Within RPBE//rev-vdW-DF2, the reaction Mo((CH3)3CN)2Cl2(g) + 1/3 O3(g) → Mo(s) + 2 CH3C(CH3)NH(g) + 1/2 C2H4(g) + CO(g) + 2 HCl(g) (remark: this method missed its lab check, putting depositions too far uphill) is found to have a ΔE_rxn (electronic) of 1.20 eV, a free energy change of the reaction at 200 °C, 1 bar of each gas of -2.29 eV, a free energy change of the reaction at 300 °C, 1 bar of each gas of -2.94 eV and a free energy change of the reaction at 400 °C, 1 bar of each gas of -3.58 eV.
the reaction Ru(C2H5)Cp(CO)2(g) + 7/2 N2H4(g) → Ru(s) + 7 HCN(g) + 2 CO(g) + 17/2 H2(g) was studied in r2SCAN+rVV10//rev-vdW-DF2 (remark: this method missed its lab check, putting depositions too far uphill), where its ΔE_rxn (electronic) equals 11.53 eV, its free energy change of the reaction at 200 °C, 1 bar of each gas equals 0.46 eV, its free energy change of the reaction at 300 °C, 1 bar of each gas equals -1.35 eV and its free energy change of the reaction at 400 °C, 1 bar of each gas equals -3.17 eV.
Within rev-vdW-DF2, the reaction Rh(EtCp)(CO)2(g) + 5/4 O2(g) → Rh(s) + cyclo[C(CHCH3)CHCHCHCH](g) + 2 CO2(g) + 1/2 H2O(g) (remark: this method missed its lab check, putting depositions too far uphill) is found to have a ΔE_rxn (electronic) of -5.06 eV, a free energy change of the reaction at 200 °C, 1 bar of each gas of -5.81 eV, a free energy change of the reaction at 300 °C, 1 bar of each gas of -5.96 eV and a free energy change of the reaction at 400 °C, 1 bar of each gas of -6.11 eV.